DFT results

Our DFT code (PBEsol) gives a monoclinic HfO₂ supercell with 2 additional C, 2 additional F and 2 missing O (model 107613) a total energy change from the initial state of -0.32 eV. r2SCAN+rVV10 predicts that KLa₂PTe₂ (P3̄m1) has a mean atomic volume of 34.2 A^3/atom. r²SCAN gives NdNi₂Sn₂ (I4/mmm) (remark: 4f moments left out) a magnetic moment per atom of 0.00 μB per atom. r²SCAN gives BaGa₂H₂ (P3̄m1) a magnetic moment per atom of 0.00 μB per atom. r²SCAN predicts that AlGeRb (P4/nmm) has a ΔE_f of -0.24 eV atom⁻¹. r²SCAN predicts that Cu3PS4 (P63mc) has a density ρ of 4.23 g/cm^3, an energy relative to competing phases of 17 meV atom⁻¹ and an atomisation energy per atom of 3.72 eV atom⁻¹. r²SCAN predicts that an Ac₄AsKTe₄(0001) slab (R3̄m) has a specific surface energy of 0.37 J/m^2. PBEsol Born-Oppenheimer dynamics gives an atom of indium dislodged from its site in a GaAs lattice held at +2% strain a threshold displacement energy of 8.02 eV. VASP (RPBE) predicts that Pd(111) at 200 °C with a lattice strain of −1% has an ε_d of -1.57 eV, a minimum energy change for swapping with a second-layer atom of 0.00 eV, a metal–CO stretching wavenumber at the top site of 443 cm^-1 and a desorption temperature T_des of 495 K. r²SCAN gives Ca₂LaO₆Sb (P2₁/c) a density ρ of 5.18 g/cm^3, an energy relative to competing phases of 64 meV atom⁻¹ and an atomisation energy per atom of 5.62 eV atom⁻¹. the study of a defect (r2SCAN+rVV10, against HSE06's band edges) gives an interstitial hydrogen atom in AsRhZr (F4̄3m) a mid-gap defect formation energy in the most favourable chemical-potential limit of 1.90 eV and a defect formation energy of interstitial hydrogen in the +1 charge state for E_F at the top of the valence band of 1.06 eV. PBE predicts that Co3BeSi2 (P-3m1) has a ΔE_f of -0.54 eV atom⁻¹. r2SCAN+rVV10 gives Li₃NpO₅ (C2/m) a ΔE_f of -2.40 eV atom⁻¹. r²SCAN predicts that an As₁₁Sc₂Ti₈(0001) slab (P6̄m2) has a vacuum work function of 5.79 eV. Our DFT code (r2SCAN) predicts that magnesium-doped CuGaO₂ with a dopant concentration of 10^19.6 cm⁻³, grown at 350 °C with anion and copper shares of 1 and 1 respectively (remark: an upper limit) has a log10 of the compensating charge concentration in cm⁻³ of 12. vdW-DF3-opt2 predicts that strontium hydride iodide (P4/nmm) has a magnetic moment per atom of 0.00 μB per atom. r²SCAN predicts that an AlCu₂Ga₂(101̄0) slab (P3̄m1) has a specific surface energy of 1.04 J/m^2. r²SCAN gives a rock-salt zirconium monosulfide(100) slab a specific surface energy of 0.23 J/m^2. r2SCAN+rVV10 predicts that schafarzikite-type zinc antimonite has a ΔE_f of -1.52 eV atom⁻¹. Our DFT code (LDA) predicts that HfN on nitride planes Al·Al·Al·Al·Al·Al·Al·Al·Al·Al·Al·Ga·Ga on GaN at −1% strain (remark: planes in order from the GaN) has a 2DEG sheet density of 32.5 10¹²/cm², a mean barrier height ⟨Φ_B⟩ of 1.34 eV, a minimum nitride-plane buckling Δz_min of 0.56 Å, a depth of the confined electron gas of 10.3 Å and a subband splitting ΔE of 0.306 eV. r²SCAN predicts that B2 MnZn has a magnetic moment per atom of 0.00 μB per atom. r2SCAN+rVV10, with faces that a learned potential relaxed and DFT didn't predicts that ordered Hg₀.₄Cd₀.₆ (P3̄m1) (face: (0 0 1)) has an E_form of a 5 nm particle from MLFF-relaxed slabs not re-relaxed in DFT of 0.137 eV atom⁻¹. PBE predicts that ordered PtCd₀.₅Zn₀.₅ (P4/mmm) has a magnetic moment per atom of 0.00 μB per atom. VASP (PBEsol with hybrid band edges) gives GeO₂ grown in a hydrogen ambient (10^0 bar, 1000 °C, anion share 1) with In at a doping level of 10^15 cm⁻³ and given a post-growth anneal at 1000 °C (remark: hydrogen from H2 or its compound with the anion, whichever gives it the lower chemical potential) an acceptor ionization energy of 0.112 eV.